First-principles data

* NaYZr2O6 in No. 38, at 6 GPa: GGA-PBE average electron effective mass 0.49 m0
* BaSrHfTiO6 in F-43m: GGA-PBEsol average electron effective mass 0.61 m0
* ordered Ge0.5Si0.5O2 in No. 5: rSCAN average electron effective mass 0.61 m0
* Sn2GeSi3N8 in C2, -1.6% biaxial strain in the (001) plane: GGA-PBE average electron effective mass 0.29 m0
* InGa3Se2S2 in No. 156, at 4 GPa: PBE+D3(BJ) average electron effective mass 0.38 m0
* Cu2ZnSnS3Se in No. 5: r2SCAN+D3(BJ) average electron effective mass 0.09 m0
* RbZn2BO3F2 in No. 155: AM05 average electron effective mass 0.54 m0
* ordered AlAs0.5Sb0.5 in No. 115: DFT-LDA average electron effective mass 0.14 m0
* ScAlO3 (scandium orthoaluminate) in No. 148: r²SCAN average electron effective mass 2.55 m0
* SnPbHf2O6 in No. 38, ε_biax = +1% in the (010) plane: GLLB-SC average electron effective mass 0.40 m0
* WMoS2Se2, two-dimensional structure, strained +2.25% along both in-plane axes: GGA-PBEsol average electron effective mass 0.37 m0
* Pb3ZrTi2O9 in No. 65, at 2 GPa: GGA-PBE average electron effective mass 0.69 m0
* Sr2TiPbO6 in No. 38, at 6 GPa: GGA-PBE average electron effective mass 0.53 m0
* 3R-MoS2 in R3m, +0.5% biaxial strain in the (0001) plane: PBE+D3(BJ) average electron effective mass 0.64 m0; vs experiment: MoS2 (P63/mmc): electron mass = 0.85 m_e (approximate, electron-doped surface layer, density of order 1e13 cm-2, ARPES)
* AlGaO3 in No. 161: GGA-PBE average electron effective mass 0.32 m0
* Li2TaSbO6 in No. 146: WC average electron effective mass 0.70 m0